| Crystal | Space group | Theory | Intraband plasma frequency [eV] | RMS Fermi velocity [×10⁵ m/s] | ρ·λ [×10⁻¹⁶ Ω m²] | Plasma frequency along the direction where it is lowest [eV] | Maximum plasma frequency [eV] | Product of bulk resistivity and mean free path (ρ0λ) along the optimal axis [×10⁻¹⁶ Ω m²] |
|---|---|---|---|---|---|---|---|---|
| HfZrPdAu | P4mm | DFT (r2SCAN) | 4.20 | 5.09 | 14.6 | 4.03 | 4.28 | 13.8 |